First-principles data

α-cristobalite SiO2(101) with 4.9 single silanols per nm², band of the bend of OH bonded to Ga and Si (one mode per cell) at the reacting site after the step O-H* + GaMe3 → O-GaMe2* + CH4, 1.6 nm² cell by DFT (PBEsol) (remark: not checked against measurements; the product may have lower forms) -> IR band intensity per simulation cell (electric field along the surface normal) 60 km/mol
CH3-functionalized Si(111) surface with one group bonded to each top-layer Si, band of the Si-C stretch of CH3 bonded to Si (mixed with the motion of the slab's own bonds; 9 modes per cell), lateral cell size 1.2 nm² by DFT (PBEsol) (remark: not checked against measurements) -> IR band intensity per simulation cell (electric field along the surface normal) 21 km/mol